DFT results

compound & symmetry & case & theory & average distance between the defect H atom and 4 neighboring Y atoms [angstrom] & total spin moment m$_{spin}$ [Bohr magnetons] \\
\hline
cubic Y2O3 & Ia-3 & Zr on Y's site next to interstitial H, charge 0, C1 symmetry & DFT (r2SCAN) & 2.315 & 0 \\